Calculated properties

Within DFT-PBEsol, ordered Si₀.₅Sn₀.₅ (P6₃mc) (-1% [11̄00] uniaxial strain) is found to have a volume per atom of 26.8 A^3/atom.
rorisite (CaFCl) (P4/nmm) (+3.6% biaxial strain parallel to (100)) was studied in AM05, where its conduction-band effective mass equals 0.86 m0.
SnZnCu₂O₄ (P3̄m1) was studied in SevenNet-l3i5 (machine-learned potential), where its volume per atom equals 13.7 A^3/atom.
Within DFT-r2SCAN, Mn₄BO₇ (P6₃) is found to have a maximum atom-resolved spin moment of 4.290 μB.
Within DFT-PBEsol, InGaO3 (R-3) is found to have a calculated Eg^dir of 1.851 eV. Experimentally, InGaO3 (β-Ga2O3 type, C2/m) has a band gap of 3.3 eV (approximate).
NbTaSe₅ (Cm) (-1.5% [001] uniaxial strain) was studied in HSE06@PBE, where its calculated Eg^dir equals 1.301 eV.
Within rev-vdW-DF2, Ba3ZrTi2O9 (P4mm) (+2.4% uniaxial strain along [100]) is found to have a calculated bandgap energy of 1.77 eV.
Sc₃BiO₆ (R3) was studied in r²SCANh, where its calculated Eg^dir equals 4.104 eV.
Within SCAN, Pt₂LuSi₂ (I4/mmm) is found to have a calculated bandgap energy of 0.00 eV.
ordered Hf₀.₇₅Zr₀.₂₅Se₂ (Amm2) was studied in DFT-r2SCAN, where its conduction-band effective mass equals 0.47 m0.
Within PET-MAD-S 1.6 (machine-learned potential), HfTiS4 (P-4m2) (at 4 GPa) is found to have a volume per atom of 18.9 A^3/atom.
Within r²SCAN+D3(BJ), In4SeS3 (P-3m1) (-1% biaxial strain in the (0001) plane) is found to have a unit-cell edge length a of 3.870 Å, a unit-cell parameter c of 33.16 Å, a crystal density of 4.900 g cm⁻³, an average nearest-neighbor distance of 2.543 Å, a minimum first-shell distance around S of 2.520 Å and a distance from sulfur to the furthest atom in its first coordination sphere of 2.520 Å.
Within PET-OMat-S (machine-learned potential), Sn₂WTaS₈ (Pmm2) (remark: doubtful: it includes the strain energy of another functional's geometry) is found to have a ΔEf of -0.37 eV per atom.
InGa₂AsSb₂ (I4̄m2) was studied in DFT-PBE (remark: doubtful: the k-mesh, or the interpolation on it, may be too coarse), where its D(E) averaged from about 0.2 eV below to about 0.2 eV above EF equals 0.379 states/eV per atom.
Within DFT-PBEsol, a 2D sheet of Bi₂S₃ (bismuth trisulfide) (biaxial strain ε∥ = +2.4%) is found to have an electron affinity χ of 5.65 eV.
Within DFT-PBE, ordered Sn₀.₅Si₀.₅O₂ (F4̄3m) is found to have a volume per atom of 22.9 A^3/atom.